DFT results

compound & space group & case & theory & remark & strain normal to the (001) plane [%] \\
\hline
intermetallic Ca$_{4}$La$_{4}$IrRu & I4/mmm, tetragonal & biaxially strained by -1% in the (001) plane & DFT-r2SCAN & - & 0.734 \\
intermetallic Pt$_{3}$RhCu$_{2}$Al$_{6}$ & I4mm, tetragonal & biaxially strained by +1% in the (001) plane & DFT-r2SCAN & - & -1.160 \\
intermetallic BaMgIn$_{3}$ & I$\bar{4}$m2, tetragonal & biaxially strained by -1% in the (001) plane & DFT-r2SCAN & - & 0.615 \\
SiO2 & P21/c & -1.6% biaxial strain in the (001) plane & DFT-r2SCAN & doubtful: two programs disagree under PBEsol & 0.485 \\
Ge1 In2 Te1 & I$\bar{4}$2d, tetragonal & biaxially strained by +1.6% in the (001) plane & DFT-r2SCAN & - & -1.705 \\
magnesium zinc selenide (MgZn$_{4}$Se$_{5}$) & I$\bar{4}$m2, tetragonal & biaxially strained by -4.5% in the (001) plane & DFT-r2SCAN & - & 5.127 \\
magnesium mercury selenide (MgHgSe$_{2}$) & P$\bar{4}$m2, tetragonal & biaxially strained by +3.6% in the (001) plane & DFT-r2SCAN & - & -5.691 \\
strontium lead selenide (Sr$_{3}$PbSe$_{4}$) & P4/mmm, tetragonal & biaxially strained by -0.5% in the (001) plane & DFT-r2SCAN & - & 0.143 \\
D022 VPd$_{3}$ & - & biaxially strained by -2% in the (001) plane & DFT-r2SCAN & - & 2.275 \\
B1 In3 N2 P2 & P$\bar{4}$m2, tetragonal & biaxially strained by -1.5% in the (001) plane & DFT-r2SCAN & - & 1.436 \\
lanthanum nickel phosphide (LaNi$_{2}$P$_{2}$) & I4/mmm, tetragonal & biaxially strained by +2% in the (001) plane & DFT-r2SCAN & - & -2.394 \\
potassium strontium tin sulfide (K$_{2}$SrSnS$_{4}$) & I$\bar{4}$2m, tetragonal & biaxially strained by -3% in the (001) plane & DFT-r2SCAN & - & 0.891 \\
Ge1 Si2 & I4$_{1}$/amd, tetragonal & biaxially strained by +1.6% in the (001) plane & DFT-r2SCAN & - & -1.131 \\
niobium molybdenum nitride (NbMoN) & P4/nmm, tetragonal & biaxially strained by -1% in the (001) plane & DFT-r2SCAN & - & 0.660 \\
Hf1 O4 Si1 & I4$_{1}$/amd, tetragonal & biaxially strained by +2% in the (001) plane & DFT-r2SCAN & - & -1.146 \\
intermetallic Hf$_{4}$RhZn & P4/mmm, tetragonal & biaxially strained by +2% in the (001) plane & DFT-r2SCAN & - & -2.236 \\